DFT results

Within HSE06, K6Fe2O5 (space group Cm) (+1.6% uniaxial strain along [001]) is found to have a magnetic moment per atom of 0.00 Bohr magnetons per atom. Experimentally, unstrained NiPt (disordered, Fm-3m) has a saturation moment per atom of 0.25 μB (disordered, vibrating sample magnetometer). Within r²SCAN+SOC, L10 NiPt (space group P4/mmm) (+3% shear strain between [001] and [100]) is found to have a magnetic moment per atom of 0.60 Bohr magnetons per atom. Within PBEsol, cubic TaCo₂ (space group Fd3̄m) (-0.75% biaxial strain parallel to (001)) is found to have a magnetic moment per atom of 0.18 Bohr magnetons per atom. Within PBEsol+SOC, orthorhombic PuIn₂ (space group Cmmm) (+2.25% biaxial strain parallel to (100)) (remark: not the ground state) is found to have a magnetic moment per atom of 0.00 Bohr magnetons per atom. Within HSE06, rhombohedral CsPrS₂ (space group R3̄m) (at 1 gigapascals) is found to have a magnetic moment per atom of 0.50 Bohr magnetons per atom. Within LDA, Mn2O3 (space group R-3) (-3% biaxial strain in the (0001) plane, other dimensions held) is found to have a magnetic moment per atom of 1.57 Bohr magnetons per atom. Within PBEsol+SOC, tetragonal BaCrS₂ (space group P4/nmm) (parallel spin alignment) is found to have a magnetic moment per atom of 0.99 Bohr magnetons per atom. tetragonal Am₂O₂BrCl (space group P4mm) (+3% biaxial strain parallel to (100)) was studied in PBEsol, where its magnetic moment per atom equals 2.00 Bohr magnetons per atom. Within PBEsol, orthorhombic Mn₂ZnAu₃ (space group Cmmm) is found to have a magnetic moment per atom of 0.00 Bohr magnetons per atom. tetragonal Sr₄CuO₅ (space group I4/m) was studied in HSE06, where its magnetic moment per atom equals 0.10 Bohr magnetons per atom. tetragonal MnPd (space group P4/mmm) (at 12 gigapascals) was studied in rVV10 (remark: not the ground state), where its magnetic moment per atom equals 2.13 Bohr magnetons per atom. Within HSE06, monoclinic SnReS₄ (space group C2/m) (fixed SnReSe₄ cell) is found to have a magnetic moment per atom of 0.50 Bohr magnetons per atom.